## zinc silicon diarsenide (ZnSiAs2) in R3m
RPBE results
electronic DOS in a window of about ±0.4 eV centered on the Fermi energy: 0.162 states/eV per atom

## As1 Li1 Mn1 in P4/nmm, neutral V(Mn) defect, supercell of 24 atoms
DFT-PBEsol results
electronic DOS in a window of about ±0.4 eV centered on the Fermi energy: 0.506 states/eV per atom
spin polarization near EF: 12.67 %
net spin magnetic moment per cell: 10.58 μB
largest on-site spin moment: 2.065 μB

## TiBiFe2O6 in R3
DFT-PBEsol results
remark: not the ground state; doubtful
electronic DOS in a window of about ±0.4 eV centered on the Fermi energy: 0.467 states/eV per atom
spin polarization near EF: -80.90 %

## rutile vanadium(IV) oxide, neutral v(O) defect, supercell of 24 atoms
DFT-PBEsol results
electronic DOS in a window of about ±0.4 eV centered on the Fermi energy: 0.570 states/eV per atom
spin polarization near EF: 48.89 %
net spin magnetic moment per cell: 8.047 μB
largest on-site spin moment: 1.327 μB

## Bi1 F1 In2 in P4/nmm
DFT (LDA) results
electronic DOS in a window of about ±0.4 eV centered on the Fermi energy: 0.283 states/eV per atom

## Td-tungsten telluride
rVV10 results
electronic DOS in a window of about ±0.4 eV centered on the Fermi energy: 0.296 states/eV per atom

## Ni3 W4 in Fmm2, Mn(W) defect (site 4 of 4), doped with 25% manganese
DFT (r2SCAN) results
electronic DOS in a window of about ±0.4 eV centered on the Fermi energy: 0.719 states/eV per atom
spin polarization near EF: -2.12 %
net spin magnetic moment per cell: 3.889 μB
largest on-site spin moment: 3.490 μB

## TaW in Pm-3m
DFT-PBEsol results
electronic DOS in a window of about ±0.4 eV centered on the Fermi energy: 0.718 states/eV per atom

## Br1 P1 V1 in P63mc, Se(Br) defect, site fraction 1/8
r2SCAN+rVV10 results
electronic DOS in a window of about ±0.4 eV centered on the Fermi energy: 0.419 states/eV per atom
spin polarization near EF: 2.60 %
net spin magnetic moment per cell: 5.991 μB
largest on-site spin moment: 0.766 μB

## Al1 Nb1 Ru2 in P4/mmm
DFT-PBE results
electronic DOS in a window of about ±0.4 eV centered on the Fermi energy: 0.328 states/eV per atom

## Al9 Nb1 Ta2 in C2/m, neutral N(i) defect, supercell of 36 atoms
DFT-PBE results
electronic DOS in a window of about ±0.4 eV centered on the Fermi energy: 0.216 states/eV per atom

## Pt2 Si3 in P63/mmc, neutral Pt(i) defect, supercell of 30 atoms
DFT-PBE results
electronic DOS in a window of about ±0.4 eV centered on the Fermi energy: 0.257 states/eV per atom